At the optB88-vdW level, CuAu-type InGaAs2 shows a GH of 28.77 GPa, a Young's modulus (Voigt–Reuss–Hill average) of 73.06 GPa, an elastic stiffness constant C11 of 97.19 GPa, an elastic stiffness constant C12 of 22.28 GPa, an elastic stiffness constant C13 of 39.21 GPa and an elastic stiffness constant C33 of 80.35 GPa.

At the PET-OMAD-S (machine-learned potential) level, HfVMoC2 [R3m] shows a GH of 103.4 GPa, a Young's modulus (Voigt–Reuss–Hill average) of 268.6 GPa, an elastic stiffness constant C11 of 408.4 GPa, an elastic stiffness constant C12 of 111.2 GPa, an elastic stiffness constant C13 of 142.6 GPa and an elastic stiffness constant C33 of 389.9 GPa.